Crystal; Space group; Case; Functional; Remark; Result
Pd2Lu7Te2; #44; structure optimized with r2SCAN, axes chosen so that b > c > a; HSE06; -; "ballistic conductance per area (across the (001) plane) 0.133 ×10¹⁵ S/m²; ballistic conductance per area (across the (100) plane) 0.465 ×10¹⁵ S/m²; ballistic conductance per area (across the (010) plane) 0.0997 ×10¹⁵ S/m²; ballistic conductance per area (across the (110) plane) 0.451 ×10¹⁵ S/m²; ballistic conductance per area (across the (101) plane) 0.432 ×10¹⁵ S/m²; ballistic conductance per area (across the (011) plane) 0.129 ×10¹⁵ S/m²"
(2×2)-O/Ru(0001) (0.25 ML, hcp hollow); -; C atom (bonded to 2 H, N and C) of intact adsorbed (3-aminopropyl)triethoxysilane, surface concentration Γ = 0.57 nm⁻²; RPBE ΔSCF on r2SCAN+rVV10 geometries; not checked against measurements; core-level C 1s binding-energy shift (relative to C bonded to 2 H, N and C in gaseous APTES, after adding the adsorbate-free surface's work function) 0.06 eV
clean GaN(0001)-(2×2) with Ga adatoms; -; neutral Y atom on Ga's site, periodic surface cell, 1.05 nm²; HSE06-D3(BJ)//r2SCAN+rVV10; "r2SCAN+rVV10 missed its lab check; includes a rearrangement of the surface"; "segregation energy from the fifth atomic layer to the top atomic layer (a site that bears an adatom) (negative if favourable) -0.15 eV; segregation energy from the fifth atomic layer to the top atomic layer (a threefold site) (negative if favourable) -1.79 eV; segregation energy from the fifth atomic layer to the third atomic layer (negative if favourable) 0.03 eV"
fluorinated anatase TiO2(101) (10.3 F nm⁻²); -; reaction Ti* + 4 F* + 4 SiH4(g) → Ti vacancy + TiH4(g) + 4 SiH3F(g) at a top Ti atom (originally bonded to 4 O and 2 F), 1.16 nm^2 surface supercell; rev-vdW-DF2//r2SCAN+rVV10; r2SCAN+rVV10 missed its lab check on which materials etch; overall reaction energy per atom removed 7.63 eV
amorphous In-Ga-Zn-O (In:Ga:Zn = 2:1:2); -; O atom (neighbours Ga at 1.91 Å (which has 5 O), In at 2.13 Å (5 O), Zn at 2.17 Å (4 O), In at 2.30 Å (6 O)), melt-quench model no. 7, without defects, 1 eV smearing, energy calibration from the experimental ZnO peak position; r2SCAN with half a core hole; "such values missed their lab check; a learned potential made the glass"; "onset of the O K-edge absorption (where the cross-section reaches 0.25 Mb) 531.91 eV; centroid of the O K-edge absorption (over 528 to 548 eV) 538.44 eV; peak energy of the O K-edge absorption (1st of 2 peaks) 534.9 eV; peak energy of the O K-edge absorption (2nd of 2 peaks) 538.2 eV"
pristine (110) face of RuAl; -; ordered monolayer of the thiol C8H18S (R-SH → RS* + ½ H2, R = octyl), 2-molecule cell, 3.19 molecules/nm²; rev-vdW-DF2; "this kind of calculation missed its lab check; r2SCAN+rVV10's magnetism here may be an artefact"; monolayer thickness (from the uncoated surface's top atom to the molecules', not counting H) 7.9 Å
aqueous-phase oxidation of Ga(OH)2(H2O)-AsH2 (a model cluster for GaAs) with Br2 at the Ga-As bond; -; 1 M etchant, +3 explicit H2O, multi-step oxidation; ωB97M-V/C-PCM//B3LYP-D4; "this method missed its lab check; includes the metal's uptake of water; the metal may hold too few waters"; Gibbs energy of the first intermediate relative to the separated reactants (with the bond whole and no new group other than water on the metal after the oxidant has split, 25 °C) -122.3 kJ/mol
AlN(0001), with three F for every four top Al atoms; -; recoil ejection of AlF from the surface, kick along the outward normal to the group AlF as a whole, which has 3 Al-N bonds to the surface and whose Al lies 1.67 Å below the highest atom, 1.00 nm² cell at 0 K, one trajectory after a recoil of 13.59 eV; r2SCAN molecular dynamics; -; "force pulling the AlF back (at 7.2 fs) 5.21 eV/Å; force pulling the AlF back (at 14.85 fs) 6.77 eV/Å; force pulling the AlF back (at 23.82 fs) 6.47 eV/Å; force pulling the AlF back (at 36.22 fs) 5.20 eV/Å; force pulling the AlF back (at 55.01 fs) 1.24 eV/Å; force pulling the AlF back (at 77.46 fs) 0.05 eV/Å"
a-InZnO (In:Zn = 1:3); -; "Zn atom (neighbours O at 1.94, 1.96 and 2.10 Å; H at 1.57 Å; nearest metal Zn at 2.82 Å; 1.57 Å from the defect) at an O vacancy with one H 4.1 Å away (charge -1; as H on metal; the missing O was bonded to 1 In and 3 Zn; the metals nearest to the vacant site are In at 1.4 Å, Zn at 1.8 Å, Zn at 2.1 Å, Zn at 2.7 Å and Zn at 3.3 Å)"; r2SCAN; "not checked against measurements; a learned potential made the glass; it may ionize in a larger cell; metals trap two of the electrons, and in HSE06 such forms are almost never as stable as charge +1; without the cell's charged background, about 0.2 eV higher per unit of positive charge; with the core hole its sign may differ"; "initial-state Zn 1s binding-energy shift (relative to its element's mean in the defect-free film) 0.37 eV; initial-state Zn 1s binding-energy shift (relative to the same atom without the defect) 0.27 eV"
Ta diffusion in bulk fcc Rh; -; -; r2SCAN; this method missed its lab check; "energy of the substitutional Ta above the most stable state of Ta there 0.00 eV; energy of the pair of substitutional Ta and a vacancy on Rh sites above the most stable state of Ta there 1.70 eV"
pristine Cu(110); -; ordered monolayer of the carboxylic acid C11H5F17O2 (R-COOH → RCOO* + ½ H2, R = 1H,1H,2H,2H-perfluorodecyl), 2-molecule cell, 3.72 molecules/nm²; optB88-vdW on rev-vdW-DF2 geometries; "not checked against measurements; noisy by about 0.05 eV"; work function of the uncoated surface 4.77 eV
α-cristobalite SiO2(101) surface with 4.9 single silanol groups per nm²; -; "band of the O-H stretch of hydrogen-bonded OH bonded to Hf (mixed with the O-H stretch of weakly hydrogen-bonded OH bonded to Si; one mode per cell) at the reacting site after the step O-HfBr3* + H2O → O-HfBr2(OH)* + HBr (earlier: HfBr4 binds at O-H and loses Br as HBr), supercell cross-section 1.6 nm²"; PBEsol; the product may have lower forms; mean length of the stretching bonds 0.987 Å